DFT results

WPt4Ag3 (I4/mmm, No. 139); TM; formation enthalpy: 0.00 eV/atom
V2CoAl (Immm); PET-OMat-S (machine-learned potential); formation enthalpy: -0.30 eV/atom
HfZrIrCo (F-43m); DFT-PBEsol (remark: not the ground state); formation enthalpy: -0.59 eV/atom
LaPd2SbAs (P4/nmm, No. 129); DFT-HSE06; formation enthalpy: -1.14 eV/atom
CdCu2ZnO4 (Cmmm); DFT-PBEsol; formation enthalpy: -0.77 eV/atom
PdAu8 (I4/mmm); DFT-PBEsol; formation enthalpy: -0.04 eV/atom
NbRu3 (P63/mmc, No. 194); DFT-PBEsol; formation enthalpy: -0.12 eV/atom
Ga4Al4P5As3 (Pmm2, No. 25); GAM; formation enthalpy: -0.13 eV/atom
MgCd3S2TeSe (Pm, No. 6); PET-OMat-S (machine-learned potential); formation enthalpy: -0.72 eV/atom
Ta5VAu2 (P-4m2, No. 115); MACE-MPA-0 (machine-learned potential); formation enthalpy: -0.05 eV/atom
CuGeF4 (C2/c, No. 15); DFT-HSE06 (remark: doubtful: it includes the strain energy of another functional's geometry); formation enthalpy: -1.86 eV/atom
FePt3Ni2 (P1, No. 1), P1 ordering; SevenNet-l3i5 (machine-learned potential); formation enthalpy: -0.06 eV/atom
TaRh3B (Pm-3m, No. 221); PET-MAD-S 1.6 (machine-learned potential); formation enthalpy: -0.37 eV/atom
Nb3WCo2Ge3 (Amm2, No. 38); DFT-PBEsol; formation enthalpy: -0.41 eV/atom
Ru4ZnGa5 (P4/mmm, No. 123); DFT-r2SCAN; formation enthalpy: -0.27 eV/atom
CsNa2SbSe4 (I-42m); PBEsol+D3(BJ) (remark: doubtful: it includes the strain energy of another functional's geometry); formation enthalpy: -0.74 eV/atom
Ca2GaNbO6 (I4/m, No. 87); DFT-HSE06; formation enthalpy: -2.81 eV/atom
C12H8AgN5Te3 (C2, No. 5); rVV10 (remark: doubtful: the cell isn't fully relaxed); formation enthalpy: 0.12 eV/atom
Ta2MoS6, nanosheet; DFT-PBEsol; formation enthalpy: -1.04 eV/atom
PdAg2Cu3Sn6 (P3m1, No. 156); AM05; formation enthalpy: -0.12 eV/atom
Sr4TeSe3 (Imma, No. 74); DFT-PBEsol; formation enthalpy: -1.96 eV/atom
CuAu-ordered CuAlS2; DFT-PBEsol; formation enthalpy: -0.83 eV/atom
CaYSe2 (Imma, No. 74); PET-OMat-S (machine-learned potential); formation enthalpy: -1.88 eV/atom
Hf4WMn5 (P4/mmm); optPBE-vdW (remark: doubtful: it includes the strain energy of another functional's geometry); formation enthalpy: -0.15 eV/atom